Within DFT-PBEsol, SeO₂ (P4₁2₁2) is found to have a largest normal-mode wavenumber at the simulation cell's Brillouin-zone center of 820.2 cm-1.
rhombohedral AlLaO₃ was studied in r2SCAN+D3(BJ), where its largest normal-mode wavenumber at the simulation cell's Brillouin-zone center equals 779.2 cm-1.
ordered Cd₀.₅Hg₀.₅Te (Pmn2₁) was studied in Stillinger-Weber (force field), where its largest normal-mode wavenumber at the simulation cell's Brillouin-zone center equals 218.1 cm-1 and its ΔH_mix relative to CdTe (P42/mnm) and HgTe (P42/mnm) equals -0.620 meV/atom.
Within DFT-r2SCAN, Hg4SeS3 (Amm2) is found to have a largest normal-mode wavenumber at the simulation cell's Brillouin-zone center of 274.7 cm-1 and a ΔH_mix relative to HgS (P42/mnm) and HgSe (P42/mnm) of 4.239 meV/atom.
W₂SiC (Imm2) was studied in PET-MAD-S 1.6 (machine-learned potential), where its largest normal-mode wavenumber at the simulation cell's Brillouin-zone center equals 548.6 cm-1 and its ΔH_mix relative to WC (P6̄m2) and WSi (P6̄m2) equals 400.5 meV/atom.
Within DFT-r2SCAN, ordered IrBiSe₀.₅S₀.₅ (P2₁) is found to have a largest normal-mode wavenumber at the simulation cell's Brillouin-zone center of 314.2 cm-1 and a ΔH_mix relative to IrBiSe (P213) and IrBiS (P213) of 9.966 meV/atom.
ordered Sb₂Te₂.₇₅S₀.₂₅ (Pm) was studied in r2SCAN+D3(BJ), where its largest normal-mode wavenumber at the simulation cell's Brillouin-zone center equals 280.8 cm-1 and its ΔH_mix relative to Sb₂S₃ (Pnma) and Sb₂Te₃ (Pnma) equals 7.443 meV/atom.
BaSbO₂Cl (Cmcm) was studied in DFT-r2SCAN, where its largest normal-mode wavenumber at the simulation cell's Brillouin-zone center equals 595.4 cm-1.
Pt4In7Sn (P-43m) was studied in DFT-PBEsol, where its largest normal-mode wavenumber at the simulation cell's Brillouin-zone center equals 170.7 cm-1.
Within PET-OMat-S (machine-learned potential), Sn₈Eu₃Ca (P3̄m1) is found to have a largest normal-mode wavenumber at the simulation cell's Brillouin-zone center of 155.6 cm-1 and a ΔH_mix relative to CaSn₂ (P3̄m1) and EuSn₂ (P3̄m1) of 1.384 meV/atom.
CoTaSi (F4̄3m) was studied in GAM, where its largest normal-mode wavenumber at the simulation cell's Brillouin-zone center equals 384.1 cm-1.
Within HSE06+D3, Al₂SeSCl₂ (P1̄) is found to have a largest normal-mode wavenumber at the simulation cell's Brillouin-zone center of 576.8 cm-1 and a ΔH_mix relative to AlSCl (C2/m) and AlSeCl (C2/m) of 0.620 meV/atom.